formula	symmetry	system	method	remark	result
monoclinic gallium(III) oxide	-	calcium–gallium defect pair (Ca_{Ga}–Ga_{i}), charge +1, spin 1/2, on the Ga site with 6 O at a mean 2.00 Å, about C1 symmetry, nucleus: Ga with 4 O at 1.86 to 1.93 Å and 1 Ga at 2.47 Å, part of the defect, 2.47 Å from the atom with the most spin	HSE06	this charge is never the stable one	CQ(⁶⁹Ga) 23.6 MHz; η_EFG 0.32; Voronoi spin population of the atom 0.184 electrons; PAW-sphere s spin population of the atom 0.053 electrons; Np↑ − Np↓ in the atom's PAW sphere 0.056 electrons; d contribution to the site's PAW-sphere spin magnetisation 0.029 electrons
α-gallium(III) nitride	-	molybdenum interstitial, charge +1, spin 1/2, about C3v symmetry, nucleus: Ga with 4 N at 1.93 to 1.95 Å, 3.78 Å from the atom with the most spin, mean of 3 alike	DD-PBE0 on HSE06 geometries	the sign means little, as η is near 1	CQ(⁶⁹Ga) 2.32 MHz
alpha-aluminum oxide	-	gallium–copper defect pair (Ga_{Al}–Cu_{i}), charge 0, spin 1/2, about C3 symmetry, nucleus: Ga with 3 O at 1.91 to 1.92 Å and 1 Cu at 2.10 Å, part of the defect and with the most spin	PBEsol on HSE06 geometries	this charge is never the stable one	CQ(⁶⁹Ga) -46.9 MHz; Voronoi spin population of the atom 0.286 electrons
4H-SiC	P63mc	Be on Si's site next to Ga on Si's site, 4H polytype, charge 0, spin 1/2, on the hexagonal site of Si and the hexagonal site of Si, about C1 symmetry, nucleus: Ga with 4 C at 1.97 to 2.09 Å, part of the defect, 3.57 Å from the atom with the most spin	HSE06	not fully relaxed; probably depends on the cell's size	CQ(⁶⁹Ga) 37.7 MHz; η_EFG 0.56; Voronoi spin population of the atom 0.002 electrons; PAW-sphere s spin population of the atom -0.002 electrons; Np↑ − Np↓ in the atom's PAW sphere 0.004 electrons; d contribution to the site's PAW-sphere spin magnetisation 0.004 electrons